Calculated properties

* cubic La$_{12}$Ni$_6$Te (Im$\bar{3}$): r2SCAN ρ 6.56 g cm⁻³
* tetragonal Ir$_2$MoTa (P4/mmm): r2SCAN Im ε$_{inter}$ at ħω = 0.5 eV 27, Im ε$_{inter}$ at ħω = 0.75 eV 23, Im ε$_{inter}$ at ħω = 1 eV 21, Im ε$_{inter}$ at ħω = 1.25 eV 22, Im ε$_{inter}$ at ħω = 1.5 eV 19, Im ε$_{inter}$ at ħω = 2 eV 25
* tetragonal K$_2$O$_{12}$P$_4$Sr (I$\bar{4}$): r2SCAN average electron effective mass 0.54 m_0
* orthorhombic Pt$_3$RhY$_4$ (Pmm2): r2SCAN distance between the nearest yttrium and rhodium atoms 2.81 Å, shortest Pt–Pt bond length 2.85 Å, distance between the nearest rhodium and platinum atoms 2.86 Å, distance between the nearest yttrium and platinum atoms 2.91 Å
* monoclinic Ce$_2$K$_3$PaS$_6$ (C2/m): r2SCAN+rVV10 mean atoms-in-molecules (AIM) basin volume for K 21.0 Å3, mean atoms-in-molecules (AIM) basin volume for Ce 21.2 Å3, mean atoms-in-molecules (AIM) basin volume for Pa 21.3 Å3, mean atoms-in-molecules (AIM) basin volume for S 33.7 Å3
* monoclinic AsFNi (P2$_1$): r2SCAN computed bandgap 0.4 eV
* SmCuO2 (R-3m): r2SCAN (remark: 4f levels left out) computed bandgap 2.8 eV
* monoclinic Mo$_2$V$_4$W$_5$ (C2/m): r2SCAN L* (CIELAB colour) 80, a* value 1, yellowness (b*) 1, CIE 1976 a,b chroma 1
* monoclinic La$_2$O$_6$W (C2/c): r2SCAN average net Bader charge per La atom 2.20 e, average net Bader charge per W atom 3.04 e, average net Bader charge per O atom -1.24 e
* triclinic C$_9$H$_{10}$NO$_{12}$Pr (P$\bar{1}$): r2SCAN+rVV10 distance between the nearest hydrogen and oxygen atoms 0.97 Å, distance between the nearest hydrogen and carbon atoms 1.08 Å, distance between the nearest carbon and oxygen atoms 1.23 Å, distance between the nearest nitrogen and carbon atoms 1.33 Å, shortest C–C bond length 1.39 Å, distance between the nearest praseodymium and oxygen atoms 2.46 Å
* Nd-Cu-In compound NdCu2In (Fm-3m, no. 225): r2SCAN Re ε$_r$ at 633 nm wavelength 6.2, ε$_2$ at 633 nm 20
* monoclinic Ag$_2$SbSe$_4$Te (C2/c): r2SCAN DOS at the Fermi level (SOC included) 0.36 per eV per atom